First-principles data

Within r2SCAN meta-GGA, H interstitial in amorphous In-Ga-Mg-O (In:Ga:Mg = 1:1:1) (avg. over sites) (remark: a learned potential made the glass; not checked against measurements; leaves out levels buried in the valence band, so may be too shallow; some of its traps are shallow in r2SCAN, and may ionise in a larger cell) is found to have a filled Kohn-Sham defect level relative to the conduction band minimum (charge -1, as a hydroxyl beside two trapped electrons) of -0.74 eV.